Computed values

- Al,W co-doped antipolar orthorhombic Pbca Hf₀.₅Zr₀.₅O₂ with 12.5% Al and 6.25% W on the cation sites, stress-free, one quasi-random Hf13Zr13Al4W2O64 cell: DFT (PBEsol) (remark: not checked against measurements) energy above the polar orthorhombic phase (Pca2_1) 22.3 meV per formula unit
- antipolar orthorhombic (Pbca) HfO2 with Y on 12.5% of the cation sites and W on 6.25% of the cation sites, stress-free, one quasi-random Hf26Y4W2O64 cell: r2SCAN meta-GGA (remark: not checked against measurements) energy above the polar orthorhombic phase (Pca2_1) -5.4 meV per formula unit
- P21/c ZrO₂ with 12.5% of the cations replaced by Eu, charge-balanced by O vacancies at 3.12% site concentration, stress-free, one quasi-random Zr28Eu4O62 cell: r2SCAN+rVV10 (remark: not checked against measurements; a more distorted form of the stress-free polar phase is lower) energy above the polar orthorhombic phase (Pca2_1) -23.5 meV per formula unit
- antipolar orthorhombic (Pbca) ZrO2 with Al on 12.5% of the cation sites and compensating vacancies on 3.12% of the O sites, with the dopants clustered on neighbouring sites, stress-free, Zr28Al4O62 cell: r2SCAN+rVV10 (remark: not checked against measurements) energy above the polar orthorhombic phase (Pca2_1) -5.6 meV per formula unit